formula & system & method & remark & result \\
\hline
Si vacancy with added 2 H near the interface of pseudomorphic Si0.5Ge0.5 on Si(001) & 3.4 angstroms inside the silicon from interface 1 & HSE & one site in one model; not checked against measurements & total energy gain from adding 2 free H atoms, charge state 0 throughout 6.10 eV; total energy gain from adding 2 free H atoms, charge state -2 throughout 5.47 eV; E$_{b}$ relative to 2 isolated H atoms (E$_{b}$ > 0 if bound), E$_{F}$ at the valence band maximum of Si$_{0.5}$Ge$_{0.5}$ 6.10 eV; binding energy relative to 2 atomic H (positive if bound), Fermi level at the center of the Si$_{0.5}$Ge$_{0.5}$ bandgap 5.94 eV; binding energy vs. 2 free H atoms (bound if > 0), Fermi energy at the conduction-band minimum of Si$_{0.5}$Ge$_{0.5}$ 5.53 eV \\
(V_S + 2H) defect near the interface of amorphous Al$_{2}$O$_{3}$ with a MoS$_{2}$ monolayer & within 1L MoS$_{2}$, 1.5 Å away from interface no. 1 & HSE06+D3(BJ) & one site in one model; a broken-symmetry spin state; not checked against measurements & total energy gain from adding 2 free H atoms, charge state -1 throughout 5.49 eV \\
N vacancy decorated with 2 H atoms in the interfacial region of Al$_{2}$O$_{3}$ on Al$_{0.25}$Ga$_{0.75}$N(0001) & in the Al$_{0.25}$Ga$_{0.75}$N, 1.5 Å away from interface 1 with Al$_{2}$O$_{3}$, gallium face (0001) & HISS & one site in one model; the defect moves or rebonds away from this site; includes a wider rearrangement of the stack; a lower state of another sort isn't counted; an unsure charge correction; the passivant doesn't stay bonded at the defect; its depth differs with its charge; not checked against measurements & E$_{b}$ relative to 2 isolated H atoms (E$_{b}$ > 0 if bound), E$_{F}$ at the valence band maximum of Al$_{0.25}$Ga$_{0.75}$N 8.28 eV \\
oxygen vacancy with 2 incorporated hydrogen atoms near the interface of amorphous HfO$_{2}$ on amorphous SiO$_{2}$ & distance from interface 1 into the amorphous SiO$_{2}$: 1.5 Å & r²SCAN & one site in one model; includes a wider rearrangement of the stack; not checked against measurements & total energy gain from adding 2 free H atoms, charge state 0 throughout 5.70 eV \\
oxygen vacancy with 2 added hydrogen atoms near the interface of Al$_{2}$O$_{3}$ deposited on 4H-SiC(0001) & 0.8 Å inside the amorphous Al$_{2}$O$_{3}$ layer from interface 1, which it forms with the Si face ((0001)) of 4H-SiC & HISS & one site in one model; includes a wider rearrangement of the stack; not checked against measurements & total energy gain from adding 2 free H atoms, charge state 0 throughout 4.60 eV; binding energy (positive if bound) relative to 2 free H atoms (Fermi level at mid-gap of 4H-SiC) 5.27 eV; binding energy (positive if bound) relative to 2 free H atoms (Fermi level at the CBM of 4H-SiC) 4.60 eV \\
an O vacancy with added 2 H near the interface of SiO2 on the polar faces of GaN & 1.4 Å into the amorphous SiO2 from interface 2, the N face, (000-1), of GaN against SiO2 & r²SCAN & one site in one model; not checked against measurements & total energy gain from adding 2 free H atoms, charge state +1 throughout 5.43 eV; total energy gain from adding 2 free H atoms, charge state 0 throughout 4.86 eV; binding energy vs. 2 free H atoms (bound if > 0), Fermi energy at the conduction-band minimum of GaN 4.86 eV \\
O vacancy decorated with 2 H atoms in the interfacial region of orthorhombic Hf$_{0.5}$Zr$_{0.5}$O$_{2}$(100) on amorphous SiO$_{2}$ & 3.0 Å from interface 1, on the orthorhombic Hf$_{0.5}$Zr$_{0.5}$O$_{2}$ side & HSE & one site in one model; a nearby site is lower; a lower state of another sort isn't counted; not checked against measurements & total energy gain from adding 2 free H atoms, charge state +2 throughout 4.42 eV \\
a Si vacancy with added 2 H near the interface of SiO2 on Si0.75Ge0.25(001) strained to Si & 0.9 Å into the Si0.75Ge0.25 from interface 1 & HISS & one site in one model; the defect moves or rebonds away from this site; includes a wider rearrangement of the stack; not checked against measurements & total energy gain from adding 2 free H atoms, charge state 0 throughout 6.12 eV; E$_{b}$ relative to 2 isolated H atoms (E$_{b}$ > 0 if bound), E$_{F}$ at the valence band maximum of Si$_{0.75}$Ge$_{0.25}$ 6.12 eV; binding energy relative to 2 atomic H (positive if bound), Fermi level at the center of the Si$_{0.75}$Ge$_{0.25}$ bandgap 6.12 eV; binding energy vs. 2 free H atoms (bound if > 0), Fermi energy at the conduction-band minimum of Si$_{0.75}$Ge$_{0.25}$ 5.74 eV \\
oxygen vacancy with 2 incorporated hydrogen atoms near the interface of amorphous HfO$_{2}$ on amorphous Al$_{2}$O$_{3}$ & distance from interface 1 into the amorphous Al$_{2}$O$_{3}$: 0.1 Å & HISS & one site in one model; a lower structure may be missing; includes a wider rearrangement of the stack; not checked against measurements & total energy gain from adding 2 free H atoms, charge state +2 throughout 4.29 eV \\
an O vacancy with added 2 H near the interface of HfO2/SiO2 on Si0.75Ge0.25(001) strained to Si & 1.3 Å into the amorphous SiO2 from interface 1, the upper (001) face of Si0.75Ge0.25 against SiO2 & HISS & one site in one model; the passivant doesn't stay bonded at the defect; its depth differs with its charge; not checked against measurements & total energy gain from adding 2 free H atoms, charge state +1 throughout 3.71 eV \\
an O vacancy with added 2 H near the interface of HfO2 on Ge(001) & 0.4 Å into the amorphous HfO2 from interface 1, the upper (001) face of Ge against HfO2 & r²SCAN & one site in one model; includes a wider rearrangement of the stack; its rebonding leaves an atom further out short of a bond; not checked against measurements & total energy gain from adding 2 free H atoms, charge state -1 throughout 4.76 eV; total energy gain from adding 2 free H atoms, charge state -2 throughout 4.63 eV \\
an N vacancy with added 2 H near the interface of pseudomorphic Al0.25Ga0.75N on GaN(0001) & 1.6 Å into the GaN from interface 1, the Ga face, (0001), of GaN against Al0.25Ga0.75N & HISS & one site in one model; the passivant doesn't stay bonded at the defect; its depth differs with its charge; not checked against measurements & total energy gain from adding 2 free H atoms, charge state +3 throughout 5.48 eV; E$_{b}$ relative to 2 isolated H atoms (E$_{b}$ > 0 if bound), E$_{F}$ at the valence band maximum of GaN 5.48 eV \\
O vacancy decorated with 2 H atoms in the interfacial region of Al$_{2}$O$_{3}$ on GaN(0001) & Al$_{2}$O$_{3}$/GaN interface #1 (Ga-polar, (0001)), 1.1 Å on the amorphous Al$_{2}$O$_{3}$ side & HSE & one site in one model; includes a wider rearrangement of the stack; a lower structure may be missing; not checked against measurements & total energy gain from adding 2 free H atoms, charge state +2 throughout 4.93 eV; binding energy relative to 2 atomic H (positive if bound), Fermi level at the center of the GaN bandgap 4.93 eV \\